Computed values

LAK on r2SCAN geometries gives a Ga atom (bonded to 5 O at 1.88 to 1.99 Å) in amorphous Ga2O3 (defect-free, quenched sample 4) (remark: such values missed their lab check; a learned potential made the glass) a ⁷¹Ga C_Q of 14.8 MHz.

HSE06 on r2SCAN geometries predicts that a Ga atom (bonded to 5 O; to 6 O without the defect; 2.93 Å from the defect) at interstitial H (charge +1; as a hydroxyl; nearest metals In at 2.4 Å, In at 2.6 Å, Ga at 2.9 Å, In at 3.0 Å and Ga at 3.1 Å) in a-InGaZnO$_{4}$ (remark: such values missed their lab check; a learned potential made the glass) has a ⁷¹Ga C_Q of -15.8 MHz.

LAK on r2SCAN geometries predicts that a Ga atom (bonded to 4 O; to 5 O without the defect; 2.41 Å from the defect) at an O vacancy holding one H (charge +1; as H on metal; the missing O was bonded to 2 Ga and 2 Zn; nearest metals Ga at 1.9 Å, Zn at 2.0 Å, Zn at 2.3 Å, Ga at 2.4 Å and Ga at 3.2 Å) in amorphous Ga-Zn-O with Ga:Zn = 5:1 (remark: such values missed their lab check; a learned potential made the glass) has a ⁷¹Ga C_Q of 27.0 MHz.

HSE06 on r2SCAN geometries gives a Ga atom (bonded to 4 O at 1.83 to 1.91 Å) in amorphous Ga-Zn oxide (Ga:Zn = 2:1) (defect-free, quenched sample 1) (remark: such values missed their lab check; a learned potential made the glass) a ⁷¹Ga C_Q of -9.9 MHz.

DFT-r2SCAN gives a Ga atom (bonded to 5 O; 2.76 Å from the defect) at interstitial H (charge +1; as a hydroxyl; nearest metals Zn at 2.4 Å, Zn at 2.5 Å, Ga at 2.6 Å, Zn at 2.7 Å and In at 2.7 Å) in In-Ga-Zn oxide (amorphous, 1:3:2 metal atomic ratio) (remark: such values missed their lab check; a learned potential made the glass) a ⁷¹Ga C_Q of 16.5 MHz and a quadrupole asymmetry parameter η of 0.23.

DFT-r2SCAN gives a Ga atom (bonded to 4 O; 2.44 Å from the defect) at interstitial H (charge -1; as a hydroxyl; nearest metals Ga at 2.4 Å, Ga at 2.4 Å, Ga at 2.6 Å, In at 2.9 Å and In at 3.1 Å) in amorphous In-Ga oxide (In:Ga = 1:1) (remark: such values missed their lab check; a learned potential made the glass; it may ionize in a larger cell; metals trap two of the electrons, and in HSE06 such forms are almost never as stable as charge +1; includes a lasting rearrangement of the glass) a ⁷¹Ga C_Q of -25.9 MHz and a quadrupole asymmetry parameter η of 0.53.

HSE06 on r2SCAN geometries gives a Ga atom (neighbours O at 1.86, 1.89 and 1.90 Å; H at 1.53 Å; nearest metal In at 2.96 Å; 1.53 Å from the defect) at an O vacancy holding two H (charge 0; as two H on metals; the missing O was bonded to 3 In and 1 Ga; nearest metals Ga at 1.9 Å, In at 2.3 Å, In at 2.6 Å, In at 2.6 Å and Ga at 3.3 Å) in In-Ga-Zn oxide (amorphous, 2:1:2 metal atomic ratio) (remark: such values missed their lab check; a learned potential made the glass) a ⁷¹Ga C_Q of -24.9 MHz and a quadrupole asymmetry parameter η of 0.25.

HSE06 on r2SCAN geometries predicts that a Ga atom (bonded to 5 O; 2.66 Å from the defect) at interstitial H (charge +1; as a hydroxyl; nearest metals Ga at 2.4 Å, Ga at 2.7 Å, In at 2.7 Å, Zn at 2.8 Å and Ga at 2.9 Å) in amorphous In-Ga-Zn oxide (In:Ga:Zn = 2:3:1) (remark: such values missed their lab check; a learned potential made the glass) has a ⁷¹Ga C_Q of -23.4 MHz.

DFT-r2SCAN gives a Ga atom (bonded to 4 O; 2.35 Å from the defect) at interstitial H (charge +1; as a hydroxyl; nearest metals Ga at 2.3 Å, Ga at 2.5 Å, Zn at 2.6 Å, In at 2.7 Å and Zn at 3.2 Å) in In-Ga-Zn oxide (amorphous, 2:2:1 metal atomic ratio) (remark: such values missed their lab check; a learned potential made the glass) a ⁷¹Ga C_Q of 9.7 MHz and a quadrupole asymmetry parameter η of 0.85.

HSE06 on r2SCAN geometries gives a Ga atom (bonded to 4 O; 3.07 Å from the defect) at an O vacancy holding one H (charge +1; as H on metal; the missing O was bonded to 2 Ga and 2 Zn; nearest metals Zn at 1.6 Å, Zn at 1.9 Å, Ga at 3.1 Å, Zn at 3.1 Å and Ga at 3.2 Å) in amorphous Ga-Zn-O with Ga:Zn = 1:1 (remark: such values missed their lab check; a learned potential made the glass; includes a lasting rearrangement of the glass) a ⁷¹Ga C_Q of -26.0 MHz.

DFT-r2SCAN predicts that a Ga atom (bonded to 5 O; 3.31 Å from the defect) at an O vacancy holding one H (charge -1; as H on metal; the missing O was bonded to 2 In and 2 Zn; nearest metals In at 2.1 Å, Zn at 2.2 Å, Zn at 2.3 Å, In at 2.4 Å and In at 2.8 Å) in amorphous In-Ga-Zn oxide (In:Ga:Zn = 4:2:3) (remark: such values missed their lab check; a learned potential made the glass; it may ionize in a larger cell; metals trap two of the electrons, and in HSE06 such forms are almost never as stable as charge +1) has a ⁷¹Ga C_Q of 15.7 MHz and a quadrupole asymmetry parameter η of 0.75.

LAK on r2SCAN geometries predicts that a Ga atom (bonded to 4 O; 3.13 Å from the defect) at an O vacancy (charge 0; the missing O was bonded to 1 In and 2 Ga; nearest metals Ga at 1.3 Å, Ga at 1.7 Å, In at 2.5 Å, Ga at 3.1 Å and Ga at 3.4 Å) in In-Ga-Zn oxide (amorphous, 1:4:1 metal atomic ratio) (remark: such values missed their lab check; a learned potential made the glass) has a ⁷¹Ga C_Q of -14.5 MHz.